r²SCAN predicts that Li<sub>6</sub>Cl<sub>2</sub>I<sub>3</sub>Br in P1 has a mean distance from Br to its 4 nearest neighbours of 2.558 Å.